Computed values

Crystal  Symmetry  Functional  Orientationally averaged linear TEC α at T = 300 K (GGA-PBEsol) [ppm/°C]  Mode-averaged Grüneisen parameter at 300 K calculated with the PBEsol functional  α_V B_T (300 K, PBEsol) [MPa/K]
Tl4Te3  No. 220  PBEsol, quasi-harmonic to first order  28.6  2.22  2.99